hybrid DFT (HSE06) run on BN [F-43m], Be on B's site next to C on N's site, charge -1, spin 1/2, about C3v symmetry, nucleus: B with 1 C at 1.55 Å and 3 N at 1.57 to 1.59 Å, 1.55 Å from the atom with the most spin, mean of 3 alike finished: CQ(¹¹B) = -1.53 MHz, EFG asymmetry parameter η = 0.18, ∫(ρ↑ − ρ↓) dV over the atom's Voronoi cell = 0.006 electrons, l = 0 projected spin population in the atom's PAW sphere = -0.003 electrons, Np↑ − Np↓ in the atom's PAW sphere = -0.007 electrons